Computed values

Cu3AlIn2O6 [C2/m], (010) surface plane, 14.2-Å-thick slab by PBE => E_vac − E_CBM 3.66 eV
GST-124 [R3m], sheet, 1L by optB88-vdW (remark: doubtful) => E_vac − E_CBM 5.08 eV
strontium monotelluride, (001) film, ≈13-Å-thick layer by HSE06@PBE => E_vac − E_CBM 2.32 eV
Hf3Zr2S10 [C2/m], sheet, 1L by vdW-DF-C09 => E_vac − E_CBM 5.28 eV
Ga2AlP3 [P3m1], (11-20) surface plane, 5.8-Å-thick slab by HSE06@PBE => E_vac − E_CBM 4.88 eV
SnGeSi4 [Imm2], (100) surface, 8.1 Å film, hydrogen-capped by PBE => E_vac − E_CBM 3.55 eV
BiAs [R3m], (11-20) surface, 16.7 Å film by SCAN => E_vac − E_CBM 4.51 eV
cadmium monoxide [P42/mnm], (100) surface plane, 9.2-Å-thick slab by PBE+D3 => E_vac − E_CBM 5.06 eV
InGaN2, (010) film, slab thickness of about 12 Å, indexed in the ordered cell, In atoms nearest the surface replaced with Sc by PBEsol => E_vac − E_CBM 2.51 eV
anhydrite (CaSO4) [Cmcm], (001) surface, 7.0 Å film by LDA => E_vac − E_CBM 1.96 eV
chalcopyrite silver gallium ditelluride, (110) surface plane, 11.1-Å-thick slab by LDA => E_vac − E_CBM 4.24 eV
trigonal tellurium, (0001) surface plane, 6.0-Å-thick slab by PBE => E_vac − E_CBM 5.22 eV [experiment: Te (hexagonal, P3121): electron affinity 4.44 eV]